DFT results

r2SCAN, from the optical spectrum gives PtSr2 (Pnma, no. 62) (wavelength: 633, thickness: 10) a plasma frequency of the Drude term of 2.05 eV. r2SCAN, from the optical spectrum predicts that GaSr2SiC6 (P-6m2, no. 187) has a plasma frequency of the Drude term of 4.24 eV. r2SCAN, from the optical spectrum gives PtBaSi (P63/mmc, no. 194) a plasma frequency of the Drude term of 4.76 eV. r2SCAN, from the optical spectrum predicts that ScHfTi2N4 (P63/mmc) has a plasma frequency of the Drude term of 3.73 eV. PBEsol, from the optical spectrum predicts that MoNb8C8 (P-31m, no. 162) (wavelength: 633, thickness: 10) has a plasma frequency of the Drude term of 3.79 eV. r2SCAN+rVV10, from the optical spectrum gives RbScBrCl2 (Cmcm) a plasma frequency of the Drude term of 2.14 eV. r2SCAN, from the optical spectrum predicts that Cu3K2Se3 (P-62m, no. 189) (wavelength: 633, thickness: 10) has a plasma frequency of the Drude term of 2.86 eV. r2SCAN, from the optical spectrum predicts that SeIBr2 (Imm2) (wavelength: 633, thickness: 10) has a plasma frequency of the Drude term of 3.49 eV. PBEsol, from the optical spectrum gives BaCu2Zn (R-3m) (wavelength: 555, thickness: 10) a plasma frequency of the Drude term of 5.14 eV. r2SCAN+rVV10, from the optical spectrum gives Zn2F5 (Cmmm) a plasma frequency of the Drude term of 2.35 eV. r2SCAN, from the optical spectrum predicts that GaZnMg (P63mc, no. 186) has a plasma frequency of the Drude term of 7.81 eV. PBEsol, from the optical spectrum predicts that HfBH (R-3m, no. 166) (wavelength: 633, thickness: 10) has a plasma frequency of the Drude term of 4.63 eV. r2SCAN, from the optical spectrum predicts that WTaTe4 (Pm, no. 6) (wavelength: 633, thickness: 10) has a plasma frequency of the Drude term of 1.83 eV. r2SCAN, from the optical spectrum gives HgY2O2 (I4/mmm, no. 139) a plasma frequency of the Drude term of 4.55 eV. r2SCAN, from the optical spectrum gives WTiO4 (C2/m, no. 12) a plasma frequency of the Drude term of 1.88 eV. r2SCAN, from the optical spectrum predicts that In2Hg2Li (Immm, no. 71) has a plasma frequency of the Drude term of 7.64 eV. PBE, from the optical spectrum predicts that Pb2InTe (R-3m, no. 166) (wavelength: 532, thickness: 10) has a plasma frequency of the Drude term of 6.75 eV. PBEsol, from the optical spectrum gives AlZn4Sr (Cmmm, no. 65) (wavelength: 532, thickness: 10) a plasma frequency of the Drude term of 5.73 eV. PBEsol, from the optical spectrum gives VS2 (P-3m1, no. 164) (wavelength: 633, thickness: 200) a plasma frequency of the Drude term of 3.89 eV. r2SCAN+rVV10, from the optical spectrum gives CeMg2Si2-type Pd2BaAs2 a plasma frequency of the Drude term of 4.27 eV. r2SCAN+rVV10, from the optical spectrum predicts that AlAgCl5 (I-4, no. 82) has a plasma frequency of the Drude term of 2.12 eV. r2SCAN, from the optical spectrum gives Mg6Ga2Ge (P-62m) a plasma frequency of the Drude term of 4.79 eV. r2SCAN, from the optical spectrum gives KSrBiBr2 (P4/nmm) a plasma frequency of the Drude term of 4.14 eV. r2SCAN, from the optical spectrum gives Zr2Hf2B2Cl3 (R3m, no. 160) (wavelength: 633, thickness: 10) a plasma frequency of the Drude term of 2.97 eV.